{"formula": "4H-SiC (P63mc) with Te on 2.78% of the C sites (1.3×10²¹ cm⁻³)", "case": "periodic array of neutral dopants, site beside 4 Si (hexagonal), at the undoped r2SCAN lattice, site symmetry m, no spin-orbit coupling", "xc": "TASK on r2SCAN geometries", "remark": "not checked against measurements; another form is close in energy, and other methods may prefer it; the valence band edge is ill-defined", "ΔE on doping of the lowest split VBM level [eV]": -0.402, "VBM spectral weight (lowest split component) [%]": 14, "energy shift upon doping of the second-lowest component of the split valence band maximum [eV]": -0.315, "spectral weight w of the second-lowest-lying state split from the VB edge [%]": 27, "shift on doping of the third-lowest level into which the valence band edge splits [eV]": 0.210, "spectral weight of the third-lowest level into which the valence band edge splits [%]": 34}
{"formula": "SiF₂N(CH₃)₂(ads) → N(CH₃)₂(ads) + SiF₂(ads) on Si-terminated t-WSi₂(112)", "xc": "rev-vdW-DF2", "transition-state N–Si bond length for the bond being broken [Å]": 2.54, "TS imaginary mode frequency with a frozen slab (absolute value) [cm^-1]": 76, "net Bader charge of the adsorbate at the transition state [e]": -0.67, "zero-point energy correction to the forward activation energy [eV]": -0.04}
{"formula": "Si(110) with H termination away from the reaction site", "case": "reaction C2H2(g) → C2H2* (addition to dangling bonds; one C atom bonds to each site) at two top atoms that surface each other across a trough (bare Si and bare Si), surface cell area 1.25 nm²", "xc": "transition-state theory on rev-vdW-DF2//r2SCAN+rVV10", "remark": "r2SCAN+rVV10 missed its lab check on barriers", "log10 of the reaction rate per free site in s⁻¹ from the gas at 1 Torr and 400 °C": 4.7, "log10 of the reaction rate per free site in s⁻¹ from the gas at 1 Torr and 600 °C": 4.7, "log10 of the reaction rate per free site in s⁻¹ from the gas at 1 Torr and 800 °C": 4.7, "log10 of the reaction rate per free site in s⁻¹ from the gas at 1 Torr and 1000 °C": 4.7}
{"formula": "tetragonal (P42/nmc) phase of HfO₂ doped with Sr on 3.12% of cation sites, with 1.56% of the O sites vacant for charge compensation", "case": "in-plane lattice fixed to the polar phase's (111) plane at +1% biaxial strain, most stable orientation of this phase, one Hf₃₁SrO₆₃ special quasirandom structure", "xc": "DFT-LDA", "remark": "not checked against measurements; the tetragonal cell is distorted, and is tetragonal only on average", "shortest lattice parameter of the pseudocubic cell [Å]": 5.048, "intermediate pseudocubic lattice parameter [Å]": 5.060, "max(a_pc, b_pc, c_pc) [Å]": 5.110}
{"formula": "bare Ir(111)", "case": "reaction NMe2* + H* → HNMe2 (ligand's removal by adsorbed hydrogen; following HNMe2 → NMe2* + H*), 1.02 nm² cell", "xc": "r2SCAN+rVV10", "QTAIM (Bader) charge of the reacting N atom at the transition state [e]": -0.99, "QTAIM (Bader) charge of the reacting H atom at the transition state [e]": 0.09}
{"formula": "Mo(110)/a-SiO₂/Mo(110) stack with 1.8 extra O atoms per nm²", "case": "Si atom (bonded to 4 O at 1.61 to 1.68 Å; 4.5 Å into the amorphous SiO2 from the electrode's outer plane) in a stack", "xc": "LAK ΔSCF on r2SCAN geometries", "remark": "atoms' shifts narrowly missed their lab check; one small model of the interface; the stack has a lower, rebuilt form; the oxide's binding energies are probably too high", "Si 2p core-level binding energy referenced to E_F and calibrated against one experimental peak [eV]": 103.92}
{"formula": "monoclinic zirconium(IV) oxide", "sg": "P2₁/c, monoclinic", "case": "Ca_Zr, M_tot = 0 μ_B at q = 0, M_tot = 1 μ_B at q = -1", "xc": "HISS", "remark": "one charge is never the lowest (negative U); one vibration describes it poorly; such values missed their lab check", "effective mode energy in charge state 0, one-dimensional 0/-1 configuration coordinate [meV]": 86, "electron–phonon coupling strength (Huang–Rhys factor) in charge state -1, from the geometry of charge state 0": 100, "effective mode energy in charge state -1, one-dimensional 0/-1 configuration coordinate [meV]": 38}
{"formula": "decomposition of chemisorbed or physisorbed CH₂CCH to surface-bound CH₂CC and H on Al/Ir-terminated IrAl(110)", "xc": "harmonic transition-state theory on optB88-vdW//rev-vdW-DF2", "remark": "the same calculation in rev-vdW-DF2 missed its lab check on barriers; a much lower path may exist", "base-10 logarithm of the forward reaction rate constant in s⁻¹ at 200 °C": 0.3, "base-10 logarithm of the forward reaction rate constant in s⁻¹ at 300 °C": 2.7, "base-10 logarithm of the forward reaction rate constant in s⁻¹ at 400 °C": 4.4, "log10 k_b (s⁻¹ per site, unit coverages) at 300 °C": 6.0}
{"formula": "the aqueous conversion of [Ce(C3H3O4)(H2O)7]²⁺ (capped square antiprismatic, doublet, ligand bound by 2 carboxyl O, protonated at carboxyl O) to [Ce(C3H3O4)(H2O)7]²⁺ (square antiprismatic, doublet, ligand bound by 1 carboxyl O, protonated at carboxyl O)", "case": "ligand, in any protonation state: malonate", "xc": "ωB97M-V/SMD//B3LYP-D4 with no outer waters", "remark": "not checked against measurements", "ΔG°(25 °C) [kJ/mol]": 1.8}
{"formula": "HF adsorbed on OH-terminated amorphous SiO₂ (4.1 OH nm⁻²)", "case": "coverage 0.69 × 10¹⁴ cm⁻², molecular state", "xc": "r2SCAN+rVV10", "remark": "one small patch, and a learned potential made the glass; the surface is metastable, as it has a lower form", "total Bader charge summed over the adsorbate atoms, net of nuclear charge [e]": -0.03, "vacuum level shift ΔE_vac due to adsorption [eV]": 0.10}
{"formula": "Mo(110) with one threefold-site O atom per two top-layer Mo atoms (2×1 periodicity)", "case": "surface Mo atom (bonded to O and 10 Mo, and to F and N of the adsorbate; 1.1 Å below the adsorbate-free surface's top heavy atom) beside reacted NF3 (split into N (on Mo) and 3 × F (on Mo)), coverage 0.89 × 10¹⁴ cm⁻²", "xc": "PBEsol ΔSCF on r2SCAN+rVV10 geometries", "remark": "its lab check passed, but had no case like this; other products may be lower", "Mo 3d5/2 core-level binding energy relative to E_F (calibrated against one experimental peak) [eV]": 228.27, "ΔE_B(Mo 3d5/2) relative to the substrate line [eV]": 0.37}
{"formula": "clean surface of InGaZnO₄ in the amorphous phase", "case": "surface In atom (bonded to 3 O; 0.9 Å below the adsorbate-free surface's top heavy atom) beside reacted AlMe2Cl (split into CH3AlCl (on O) and CH3 (on O)), coverage 0.86 × 10¹⁴ cm⁻²", "xc": "r2SCAN ΔSCF on r2SCAN+rVV10 geometries", "remark": "its lab check passed, but had no case like this; one small patch, and a learned potential made the glass; its calibration, in a metal, may not carry over; other products may be lower", "In 3d5/2 binding energy (referenced to the vacuum level of the adsorbate-free surface, calibrated to one measured line) [eV]": 450.95}